First-principles data

Q: What does PET-OMAD-S (machine-learned potential) give for In2GaN3 (Imm2)?
A: The formation enthalpy is -0.18 eV atom⁻¹.

Task: estimate the OFR2 result for tetragonal Pd4Se (P-421c).
Answer: average DOS within approximately ±0.2 eV of the Fermi level 0.476 states/eV per atom

Q: What does DFT (PBEsol) give for orthorhombic CaMg2CdO4 (Cmmm) (ε_biax = -1.5% in the (001) plane)?
A: The wavenumber of the lowest-lying optical phonon at the Brillouin zone centre (negative if imaginary) is 136.0 1/cm, the one-third of the trace of the high-frequency dielectric tensor is 4.084 and the static refractive index n(0) averaged over directions is 2.021.

Task: estimate the r2SCAN meta-GGA result for monoclinic Ag2In2SeTe3 (C2).
Answer: directional harmonic mean hole mass ⟨1/mh*⟩⁻¹ 0.155 mₑ